Simulation summary

An O atom (bonded to 2 In and 1 Ga; 2.79 Å from the defect) at an O vacancy holding two H (charge 0; as two H on metals; the missing O was bonded to 1 In and 2 Ga; nearest metals Ga at 1.8 Å, In at 2.2 Å, Ga at 2.5 Å, Ga at 2.9 Å and Ga at 3.5 Å) in amorphous In-Ga oxide (In:Ga = 3:1) was studied in DFT-r2SCAN (remark: such values missed their lab check; a learned potential made the glass), where its C_Q(¹⁷O) equals 2.74 MHz and its EFG asymmetry parameter η equals 0.27. V_O + 2 H near the amorphous SiO2/amorphous InGaZnO4 interface, model 2 (1.8 Å from interface 2 on the amorphous SiO2 side) was studied in DFT-HSE06 (remark: one site in one model; not checked against measurements), where its binding energy (positive if bound) relative to 2 separate atoms of interstitial H 5.0 Å into the amorphous SiO2, Fermi level at the CBM of amorphous InGaZnO4 equals 1.16 eV. Within PBE0-D3(BJ)//ωB97X-D3(BJ), the gas-phase dissociative electron attachment e⁻ + SbF2 → SbF + F⁻ (remark: not checked against measurements) is found to have an Eth (thermochemical, 0 K) of 1.18 eV. the gas-phase reaction Hf(NEtMe)(OMe)3 → Hf(NEtMe)(OMe)2 + OMe was studied in ωB97M-V//PBE0-D3(BJ) (remark: not checked against measurements), where its bond dissociation enthalpy at 298 K equals 484.6 kJ/mol, its free energy change ΔG for the reaction at 298 K, 1 bar equals 436 kJ/mol, its free energy change ΔG for the reaction at 500 K, 1 bar equals 399 kJ/mol and its free energy change ΔG for the reaction at 700 K, 1 bar equals 362 kJ/mol. A surface O atom (bonded to H, O and Zr; donating an H bond to F; 0.2 Å above the adsorbate-free surface's top heavy atom) beside reacted F2 (split into 2 × F (on Zr)) on hydroxylated monoclinic ZrO2(-111), with 4.5 bridging OH per nm² (coverage 0.75 per nm²) was studied in r2SCAN ΔSCF on r2SCAN+rVV10 geometries (remark: its lab check passed, but had no case like this; other products may be lower), where its initial-state term of ΔEB(O 1s) relative to the substrate line equals 3.07 eV. An O atom (neighbours Zn at 1.90 Å (which has 4 O), In at 2.05 Å (5 O), In at 2.08 Å (6 O)) in In-Ga-Zn oxide (amorphous, 3:1:2 metal atomic ratio) (no defects, quench #7) was studied in r2SCAN ΔSCF (remark: not checked against measurements; a learned potential made the glass), where its O 1s chemical shift in binding energy, referenced to the average of all O sites in the defect-free film equals -0.22 eV. Within r2SCAN + transition-state theory with a kT/h prefactor, a Ga dangling bond (two As and one O neighbours) near the interface of Al2O3 on Ga-terminated GaAs(001) (0.8 Å into the GaAs from interface 1, the upper cation-terminated (001) face of GaAs against Al2O3, total charge -1, reaction: Ga-H + H in a bond of the channel → bare Ga + H2) (remark: one path at one site in one model; the H2 is bound to the site; an end point may not be fully relaxed; the path dips below its start; not checked against measurements) is found to have a log₁₀ of the forward reaction rate (s⁻¹) including zero-point energy at 125 °C of 0.1 and a log₁₀ of the forward reaction rate (s⁻¹) including zero-point energy at 400 °C of 5.6. Within PBE0-D3(BJ) on r2SCAN+rVV10 geometries, the reaction Si-N + NH3 → Si-NH2 + H-N of one molecule with one Si-N bond in amorphous Si2N2O (at one 1.75 Å bond picked as typical, with the attacked Si bonded to 4 N, and the leaving N to 3 Si at angles of 90° and 151° to the bond) (remark: a learned potential made the glass; the highest of 2 saddles; leaves out any barrier to the bond's final parting) is found to have a calculated Eg(Γ) at the transition state of 5.06 eV. Carbon hopping between interstitial positions in ruthenium (Ru) (path: the lowest for long-range travel along one line) was studied in DFT-PBEsol, where its migration barrier equals 1.60 eV. Within DFT-r2SCAN, o-Hf0.5Zr0.5O2 (Pca2₁, polar) (0% biaxially strained (111) film, disorder represented by a single Hf16Zr16O64 SQS, concerted polarization flip via Pbcm as the oxygens pass between cations from one side of their plane to the other) (remark: the same calculation in r2SCAN+rVV10 missed its lab check; real films switch at far lower fields) is found to have an intrinsic coercive field from max. dE/dP along the path, forward switching of 16.5 MV/cm and an intrinsic coercive field from the maximum slope of the switching path, backward of 16.6 MV/cm. Within a collision-limit estimate on r2SCAN-D4//PBE0-D3(BJ), the gas-phase reaction AlMeCl2(OMe2) → AlMeCl2 + Me2O (remark: not checked against measurements) is found to have a log10 of the upper limit to the high-pressure-limit rate constant (s⁻¹) at 200 °C of 5.4, a log10 of the upper limit to the high-pressure-limit rate constant (s⁻¹) at 300 °C of 7.6 and a log10 of the upper limit to the high-pressure-limit rate constant (s⁻¹) at 400 °C of 9.1. the reaction Al(C2H5)2(acac)* → Al(C2H5)2* + acac* on Al-terminated RuAl(100) (acac: acetylacetonate) was studied in harmonic transition-state theory on optB88-vdW//rev-vdW-DF2 (remark: the same calculation in rev-vdW-DF2 missed its lab check on barriers; only an estimate, as no saddle converged), where its log10 of the forward rate constant in s⁻¹ at 200 °C equals -5.3, its log10 of the forward rate constant in s⁻¹ at 300 °C equals -1.9, its log10 of the forward rate constant in s⁻¹ at 400 °C equals 0.5, its common logarithm of the rate constant of the back reaction in s⁻¹ per site, at 300 °C and unit coverages equals 11.3 and its log10 of the reactive sticking coefficient at 300 °C equals 0.0.